Crystal & Symmetry & Method & Energy relative to the composition-weighted average of SrMg2Ti2O7 and BaMg2Ti2O7 in their Cm forms [meV/atom] \\
\hline
BaSrMg4Ti4O14 & Cm & HSE06 & 1.013 \\